GeSb2Se2Te2, neutral Ge vacancy in a sheet, 28-atom cell; rVV10 (remark: doubtful); EA: 5.33 eV